Simulation summary

With GGA-PBE, we obtain for TaNbRu5Co [Immm] (uniaxially strained by +1.5% along [100]) a density of states within about 0.2 eV of the Fermi level of 1.179 states/eV per atom, an energy relative to the unstrained cell of 3.219 meV/atom and a uniaxial stress, positive in tension of 4.647 GPa.

With GGA-PBE, we obtain for AuAgGa6 [R-3m] a density of states within about 0.2 eV of the Fermi level of 0.356 states/eV per atom.

Calculations on Co4HfZrSi4 [C2/m] (-2.4% equibiaxial strain in (001), other strain components zero) with GGA-PBEsol yield a density of states within about 0.2 eV of the Fermi level of 0.490 states/eV per atom, an energy relative to the unstrained cell of 24.72 meV/atom and a mean in-plane stress, positive in tension of -13.06 GPa.

Calculations on Ta3Ni2Al4 [C222] with LDA yield a density of states within about 0.2 eV of the Fermi level of 0.781 states/eV per atom.

Calculations on TiNbGa2 [Pmmm] with SCAN yield a density of states within about 0.2 eV of the Fermi level of 0.442 states/eV per atom and a mean Fermi velocity of 5.171 10⁵ m/s.

Calculations on CoAl2 [Cmmm] with WC yield a density of states within about 0.2 eV of the Fermi level of 0.424 states/eV per atom.

Experimentally, unstrained FePd3 (Cu3Au type, Pm-3m) has an ordered moment of 2.7 μB (for Fe). Calculations on L12 FePd3 [Pm-3m] ((110) plane strained biaxially by +0.8%) with r²SCAN yield a density of states within about 0.2 eV of the Fermi level of 0.606 states/eV per atom, a mean Fermi velocity of 3.917 10⁵ m/s, a spin polarisation near the Fermi level of -47.91 % and a largest spin moment on one atom of 3.487 μB.

Calculations on ZrVSi2 [Pmn21] with AM05 yield a density of states within about 0.2 eV of the Fermi level of 0.658 states/eV per atom.

With LDA, we obtain for AuInSSe [P3m1] (remark: doubtful: the k-mesh, or the interpolation on it, may be too coarse) a density of states within about 0.2 eV of the Fermi level of 0.236 states/eV per atom.

With LDA, we obtain for In2HfNbSi2 [P-3m1] a density of states within about 0.2 eV of the Fermi level of 0.421 states/eV per atom.

With PW91, we obtain for ZnAl [R-3m] (fixed CdAl cell) a density of states within about 0.2 eV of the Fermi level of 0.412 states/eV per atom and a mean Fermi velocity of 12.52 10⁵ m/s.

Calculations on Ti3CN2 [P-3m1] (fixed Hf3CN2 cell) with GGA-PBE yield a density of states within about 0.2 eV of the Fermi level of 0.522 states/eV per atom, a Drude plasma energy (mean over directions) of 4.884 eV, a Drude plasma energy (in the basal plane) of 5.024 eV, a Drude plasma energy (along c) of 4.593 eV, a resistivity times mean free path, ρλ (mean over directions) of 9.939 10⁻¹⁶ Ω m² and a resistivity times mean free path, ρλ (in the basal plane) of 9.558 10⁻¹⁶ Ω m².